| Compound | System | Theory | Remark | k_B T² d ln k/dT for the reaction from the adsorbed state at 250 °C [eV] | log₁₀ of the Arrhenius prefactor for the surface reaction starting from the adsorbed state, in s⁻¹, at 250 °C | log10 of the first-order rate constant for reaction of the adsorbed species, in s⁻¹, at 250 °C | log10 of the backward rate constant (s⁻¹) at 250 °C | Decadic logarithm of the reaction probability per incident molecule at 250 °C |
|---|---|---|---|---|---|---|---|---|
| OH-terminated amorphous SiO2 (4.1 OH nm⁻²) | reaction OH* + AcOH → OAc* + H2O (AcOH = acetic acid), surface cell area 1.45 nm², p = 10 Pa | transition-state theory on r2SCAN+rVV10 | this method missed its lab check on sticking probabilities; one patch of a glass that a learned potential made; the slab has a lower form | 0.99 | 12.2 | 2.7 | 6.8 | -5.5 |